Simulation summary

| crystal | space group | method | volume [Å³ per atom] |
|---|---|---|---|
| orthorhombic TaW2MoS8 | Pmm2, No. 25 | PBE+D3(BJ) | 17.6 |